First-principles data

With LAK, we obtain for an Y-for-Hf substitution (next to 4 C and 2 N) in cubic Hf4C3N (No. 221) (12.5% Y) a density of states N(E) averaged over approximately E_F ± 0.4 eV of 0.128 states/eV per atom.
With AM05, we obtain for a neutral Al monovacancy in rhombohedral GaAlPSb (No. 160) (under -2.25% of biaxial strain in the (0001) plane (on the ordered crystal's own axes), 28-atom cell) a density of states N(E) averaged over approximately E_F ± 0.4 eV of 0.154 states/eV per atom.
With GGA-PBE, we obtain for C14 Mg2Y (No. 194) a density of states N(E) averaged over approximately E_F ± 0.4 eV of 1.038 states/eV per atom.
With r²SCAN, we obtain for a Ti-for-Ca substitution in cubic CaScPt4 (No. 216) (1 in 4) a density of states N(E) averaged over approximately E_F ± 0.4 eV of 0.620 states/eV per atom.
Calculations on orthorhombic TiOBr (No. 59) with LAK yield a density of states N(E) averaged over approximately E_F ± 0.4 eV of 0.526 states/eV per atom.
With AM05, we obtain for a neutral Ag-on-Au antisite in AuAg3 (Cmmm) (32-atom cell) (remark: doubtful) a density of states N(E) averaged over approximately E_F ± 0.4 eV of 0.246 states/eV per atom.
With GGA-PBEsol, we obtain for a substitutional Ba atom in face-centered cubic Ag (12.5% Ba) (remark: doubtful: the average over energy may be far from the value at the Fermi level itself, and can even change the other way) a density of states N(E) averaged over approximately E_F ± 0.4 eV of 0.319 states/eV per atom.
Calculations on a Ge-for-Si substitution (site 1 of 2) in orthorhombic TiPtSi2 (No. 31) (25% Ge) with DFT-LDA yield a density of states N(E) averaged over approximately E_F ± 0.4 eV of 0.450 states/eV per atom.
Calculations on hexagonal Ti3CrMo2N6 (No. 174) with GGA-PBEsol yield a density of states N(E) averaged over approximately E_F ± 0.4 eV of 0.306 states/eV per atom, a degree of spin polarisation around E_F of 18.57 %, a maximum local spin moment of 0.456 Bohr magnetons and an energy relative to the composition-weighted average of TiMoN2 and TiCrN2 in their P-6 forms of 6.464 meV/atom.
Calculations on a neutral Ge vacancy (site 2 of 3) in Sn2Ge3Si7 (P3m1) (36-atom cell) with r²SCAN+rVV10 yield a density of states N(E) averaged over approximately E_F ± 0.4 eV of 0.204 states/eV per atom.
Calculations on Hf4ZrNbN6 (P3m1) with GGA-PBE yield a density of states N(E) averaged over approximately E_F ± 0.4 eV of 0.329 states/eV per atom.
Calculations on an orthorhombic Li2Mg(100) slab (No. 63) (12.2 Å film) with GGA-PBEsol yield a density of states N(E) averaged over approximately E_F ± 0.4 eV of 0.548 states/eV per atom.